r2SCAN gives KScO2 (R-3m) a density ρ of 3.53 g/cc and a cohesive energy of 5.66 eV/atom. In experiments on it, the density is 3.46 g/cm³ (α-NaFeO2 type, powder).
r²SCAN+rVV10 predicts that TlBiO3 (Pcca) has a density ρ of 9.44 g/cc, a formation energy ΔE_cp relative to the most competing phases of 51 meV per atom and a cohesive energy of 3.73 eV/atom.
r²SCAN+rVV10 gives LiAcMo6Se6S2 (P1) a density ρ of 6.93 g/cc, a formation energy ΔE_cp relative to the most competing phases of 3 meV per atom and a cohesive energy of 4.99 eV/atom.
r²SCAN+rVV10 predicts that MgCdS2 (Pna21) has a density ρ of 3.52 g/cc, a formation energy ΔE_cp relative to the most competing phases of 24 meV per atom and a cohesive energy of 3.53 eV/atom.
r2SCAN predicts that L10 MnGa (P4/mmm) has a density ρ of 7.33 g/cc, a formation energy ΔE_cp relative to the most competing phases of -50 meV per atom, a cohesive energy of 3.27 eV/atom and a total density of states (TDOS) at E_F of 0.33 per eV per atom.
r2SCAN gives alpha-LiAlO2 a density ρ of 3.42 g/cc, a formation energy ΔE_cp relative to the most competing phases of -82 meV per atom and a cohesive energy of 5.68 eV/atom. Experiment gives LiAlO2 (R-3m) a density of 3.4 g/cm³ (α, theoretical density).
r2SCAN gives YGe (Pnma) a density ρ of 5.91 g/cc, a formation energy ΔE_cp relative to the most competing phases of -34 meV per atom, a cohesive energy of 4.97 eV/atom and a total density of states (TDOS) at E_F of 0.41 per eV per atom.
r²SCAN+rVV10 gives Hg2CdTeSeS (Cc) a density ρ of 7.08 g/cc, a formation energy ΔE_cp relative to the most competing phases of 51 meV per atom and a cohesive energy of 2.18 eV/atom.
r²SCAN+rVV10 gives BaSr2CuSbTe2 (P63/mmc) a density ρ of 5.35 g/cc, a formation energy ΔE_cp relative to the most competing phases of 29 meV per atom and a cohesive energy of 4.09 eV/atom.
r²SCAN+rVV10 gives Rb7Ga(BF4)Br7 (R3m) a density ρ of 3.43 g/cc, a formation energy ΔE_cp relative to the most competing phases of 49 meV per atom and a cohesive energy of 3.65 eV/atom.
r2SCAN predicts that Cs11La13N2Se18S5 (Pm) has a density ρ of 4.83 g/cc, a formation energy ΔE_cp relative to the most competing phases of 42 meV per atom and a cohesive energy of 4.65 eV/atom.
r²SCAN+rVV10 predicts that Sr3Bi8CdO24 (P-31m) has a density ρ of 7.33 g/cc, a formation energy ΔE_cp relative to the most competing phases of 42 meV per atom and a cohesive energy of 4.08 eV/atom.